- CsTaTe3 in C2221: r²SCAN calculated band gap 0.00 eV